First-principles data

Q: What does DFT-r2SCAN give for sulfur replacing oxygen (S_O) in bixbyite In2O3 (#206) (neutral charge state)?
A: The on-site force constant of S (softest direction) is 9.0 eV/Å², the on-site force constant of S (intermediate direction) is 10.9 eV/Å² and the on-site force constant of S (stiffest direction) is 23.0 eV/Å².

Q: What does DFT-PBEsol give for S on As's site in cubic BAs (F-43m) (charge +1)?
A: The on-site force constant of S (in any direction) is 15.1 eV/Å².

Q: What does DFT-HSE06 give for S on P's site in zinc-blende GaP (F-43m) (charge +1)?
A: The on-site force constant of S (in any direction) is 8.3 eV/Å².

Task: estimate the DFT-r2SCAN result for sulfur replacing oxygen (S_O) in beta-Ga2O3 (#12) (neutral defect on the three-coordinate oxygen site bonded to two octahedral gallium atoms).
Answer: on-site force constant of S (softest direction) 10.4 eV/Å², on-site force constant of S (intermediate direction) 13.8 eV/Å² and on-site force constant of S (stiffest direction) 23.5 eV/Å²

Task: estimate the DFT-r2SCAN result for sulfur on a lattice site (S_C) in cubic diamond (C) (neutral charge state).
Answer: on-site force constant of S (softest direction) 27.5 eV/Å², on-site force constant of S (intermediate direction) 55.2 eV/Å² and on-site force constant of S (stiffest direction) 55.2 eV/Å²

Q: What does DFT-HSE06 give for sulfur on a lattice site (S_Ge) in Ge (neutral charge state) (remark: rough, as its electronic state depends on the k-points; the force constants are rough)?
A: The on-site force constant of S (softest direction) is 3.6 eV/Å², the on-site force constant of S (intermediate direction) is 3.6 eV/Å² and the on-site force constant of S (stiffest direction) is 5.5 eV/Å².

Q: What does DFT-HSE06 give for sulfur replacing oxygen (S_O) in MgO (neutral charge state)?
A: The on-site force constant of S (in any direction) is 20.7 eV/Å².

Q: What does DFT-HSE06 give for S on O's site in monoclinic HfO2 (P21/c) (threefold O site, neutral, S relaxed off the site)?
A: The on-site force constant of S (softest direction) is 6.8 eV/Å², the on-site force constant of S (intermediate direction) is 13.0 eV/Å² and the on-site force constant of S (stiffest direction) is 32.3 eV/Å².

Q: What does DFT-HSE06 give for sulfur replacing oxygen (S_O) in GaInZnO4 (#160) (neutral defect at the Ga1Zn3-coordinated O site, ordered configuration) (remark: its small supercell probably lowers the symmetry)?
A: The on-site force constant of S (softest direction) is 13.3 eV/Å², the on-site force constant of S (intermediate direction) is 14.7 eV/Å² and the on-site force constant of S (stiffest direction) is 14.8 eV/Å².

Q: What does DFT-PBEsol give for sulfur replacing phosphorus (S_P) in zinc blende BP (net charge +1 e)?
A: The on-site force constant of S (in any direction) is 17.9 eV/Å².

Task: estimate the DFT-r2SCAN result for sulfur on a lattice site (S_Si) in Si (+1 charge state with 1 unpaired e⁻).
Answer: on-site force constant of S (softest direction) 4.4 eV/Å², on-site force constant of S (intermediate direction) 4.4 eV/Å² and on-site force constant of S (stiffest direction) 6.6 eV/Å²

Task: estimate the DFT-PBEsol result for sulfur replacing nitrogen (S_N) in AlN (net charge +1 e).
Answer: on-site force constant of S (softest direction) 16.5 eV/Å², on-site force constant of S (intermediate direction) 17.7 eV/Å² and on-site force constant of S (stiffest direction) 17.7 eV/Å²